Simulation summary

PBEsol run on Si: silicon with 2 B and 1 F added, and 1 Si removed, in charge state −1, structure 808b7a finished: E − E_start = -0.18 eV
DFT-r2SCAN run on PrIrGe (space group P4/nmm) finished: enthalpy of formation = -0.9 eV/atom
DFT-r2SCAN run on Hf2Pb2S (hafnium lead sulfide) (space group P-3m1, #164) finished: volume per atom = 24 Å^3/atom
DFT-PBE run on hcp Pb (space group P63/mmc, #194) finished: density = 10.81 g/cc, E_compound − E_competing phases = 17 meV per atom, crystal binding energy relative to isolated atoms = 2.93 eV/atom, total density of states (TDOS) at EF = 0.57 per eV per atom; vs expt.: Pb (Fm-3m): density = 11.34 g/cm³ (at STP); Pb (fcc, Fm-3m): cohesive energy = 2.04 eV per atom